Formula & Symmetry & System & Method & Remark & Result \\
\hline
detachment of CF3C(O)CC(CF3)O from the Ir adatom of Ir(CF3C(O)CC(CF3)O)* on Ir(100), with CF3C(O)CC(CF3)O remaining on the surface & - & - & harmonic transition-state theory on RPBE//rev-vdW-DF2 & - & lg(k_fwd/s⁻¹) at 200 °C 4.8; lg(k_fwd/s⁻¹) at 300 °C 6.3; lg(k_fwd/s⁻¹) at 400 °C 7.4; log10 of the reverse reaction rate per site in s⁻¹ at unit coverages and 300 °C 6.9 \\
amorphous ternary oxide containing indium and zinc in a mole ratio of 5 to 1 & - & In atom (with a share of the trapped electrons; neighbours O at 2.06, 2.22, 2.23 and 2.37 Å; nearest metal In at 2.93 Å; 1.95 Å from the defect) at an O vacancy holding one H (charge -1; as H on metal; the missing O was bonded to 3 In; nearest metals In at 1.7 Å, In at 1.9 Å, In at 2.3 Å, Zn at 3.0 Å and In at 3.8 Å) & LAK on r2SCAN geometries & such values missed their lab check, which had only other elements; a learned potential made the glass; it may ionize in a larger cell; metals trap two of the electrons, and in HSE06 such forms are almost never as stable as charge +1 & ¹¹⁵In quadrupole coupling C_Q (eQV_zz/h) -197 MHz; ηQ 0.84 \\
first transition state in the aqueous oxidation of the Si-Ge bond of Si(GeH3)2(OH)-GeH3 (a cluster model of SiGe) by H2O2 with F⁻ & - & 3 further explicit waters, etchant at 1 mol/L, its parts already together, multistep oxidation; at this point: Si-O forms and H transfer & B3LYP-D4/C-PCM & - & Si–Ge distance to the leaving group 2.400 Å; unsigned wavenumber of the imaginary mode 123 cm⁻¹; forming Si–O bond distance 2.284 Å; bond angle between the attacking and departing groups 85 deg \\
Si–Br bond scission via acid hydrolysis with H3O⁺(aq) in the post-halogen-etch silicon model cluster Si(SiH3)3–Br & - & 1 further explicit water, etchant at 1 mol/L, associative path & DLPNO-CCSD(T)/CBS//B3LYP-D4 plus ωB97M-V/SMD solvation & this method missed its lab check; the change with temperature is unreliable; rough, as its top isn't a saddle; with so few waters the barrier may be far off & log10 of the Eyring rate constant per bond (s⁻¹) at 80 °C and 1 M etchant -6.8; log10 of the Eyring rate constant per bond (s⁻¹) at 160 °C and 1 M etchant -4.6 \\
Al3Ta & I4/mmm, #139 & D022 structure, in hydrostatic tension & DFT-PBEsol & not checked against measurements & first-peak true stress of the perfect crystal under hydrostatic tensile loading 23.6 GPa; mean linear engineering strain at peak stress 16 % \\
SiH2I2 adsorbed on Si-terminated PtSi(011) (axes b < a < c) precovered with 17.7 Pt per nm² & - & 1.58 nm² cell & rev-vdW-DF2 & an adsorbed state may be short-lived; it may split as it lands & Bader net charge Q_ads 0.38 e; Δφ on adsorption -0.66 eV; top harmonic vibrational frequency of the adsorbed species 2149 cm⁻¹ \\
Mo(N(CH3)2)4 adsorbed on Si-terminated tetragonal MoSi2(112) & - & - & r2SCAN+rVV10//rev-vdW-DF2 & the same calculation in rev-vdW-DF2 missed its lab check on binding energies; some starts fell apart, so it may be short-lived & harmonic-oscillator adsorption free energy at 10 Pa, 200 °C -1.43 eV; harmonic-oscillator adsorption free energy at 10 Pa, 300 °C -1.04 eV; harmonic-oscillator adsorption free energy at 10 Pa, 400 °C -0.65 eV \\
GeTe & R3m & polar rhombohedral structure, in biaxial tension in (11-20), equal strains in the plane, free along its normal & DFT-r2SCAN & past the first instability in r2SCAN & average biaxial true stress at 8% equibiaxial strain 3.24 GPa; average biaxial true stress at 10% equibiaxial strain 3.48 GPa; average biaxial true stress at 12% equibiaxial strain 3.60 GPa; average biaxial true stress at 14% equibiaxial strain 3.53 GPa; average biaxial true stress at 16% equibiaxial strain 3.38 GPa \\
exit-channel complex of the gas-phase SiH2ClCH3 + Al(CH3)3 → SiH2(CH3)2 + Al(CH3)2Cl ligand exchange & - & singlet & ωB97X-D3(BJ) & - & aluminum–chlorine distance for the bond that the reaction forms 2.14 Å; Mayer bond order (MBO) of the Al–Cl bond created during the reaction 1.03 \\
Cl diffusion along the coherent interface of Ir(111) with Ru(0001) & - & matched at 1:1 surface cells, rotated by 0°, Ru strained by 0.5% and 0.5% & DFT-r2SCAN & this method missed its lab check; an idealized interface; the defect probably lies lower away from the interface & segregation energy from the energetically most favorable site in bulk iridium (negative if exothermic) -0.50 eV \\
Si2N2O & Cmc21 & Sb on Si's site, net spin 1 μB at charge 0 and 0 μB at charge -1 & DFT-HSE06 & - & mass-weighted lattice relaxation ΔQ between the 0 and -1 charge states 3.25 amu^½ Å; maximum atomic displacement between charge states 0 and -1 0.34 Å \\
reaction Hf(CH3)(NH3)Cp2* → Hf(CH3)(NH2)Cp2* + H* on Hf/N-terminated HfN(100) & - & - & rev-vdW-DF2 & this method missed its lab check & activation energy (Ea) relative to the adsorbed reactant state 0.53 eV \\
bond scission in CCHC* to give CHC* and a carbon adatom on Rh(111) with a pre-existing nitrogen adlayer of 6.0 atoms per nm² & - & 1.01 nm² cell & harmonic transition-state theory on rev-vdW-DF2 & this method missed its lab check on clean surfaces' barriers; the layer has a lower arrangement that the search missed & lg(k_fwd/s⁻¹) at 200 °C -2.6; lg(k_fwd/s⁻¹) at 300 °C 0.3; lg(k_fwd/s⁻¹) at 400 °C 2.3; log10 of the reverse reaction rate per site in s⁻¹ at unit coverages and 300 °C 5.7 \\
bare 4H-SiC(11-20) & - & etch step SF6(g) → 4 F (each on 1 Si) + SF2 (on 1 C) (SF6 breaking its S-F bond), 1.07 nm² cell & RPBE//r2SCAN+rVV10 & not checked against measurements; its electronic state is in doubt & reaction energy with the separated reactants as the zero of energy -8.65 eV \\
monoclinic HfO2 & P21/c & Al on Hf's site next to interstitial Li, charge +1, spin 1/2, about C1 symmetry, nucleus: Hf with 7 O at 2.05 to 2.23 Å, 2.2 Å from the atom with the most spin & DFT-HSE06 & the isotropic part lacks core polarization & isotropic component of the ¹⁷⁷Hf hyperfine tensor -23.7 MHz; ¹⁷⁷Hf anisotropic hyperfine parameter b (A∥ = a + 2b) 0.88 MHz \\
CO on fluorine-treated anatase TiO2(001), terminal F density 4.7 nm⁻² & - & coverage 0.78 per nm², intact & r2SCAN+rVV10 & the real surface's reconstruction is left out & shortest bond length between an C atom of the adsorbate and an Ti atom of the surface 2.42 Å; largest Δd(C-O) on adsorption -0.007 Å \\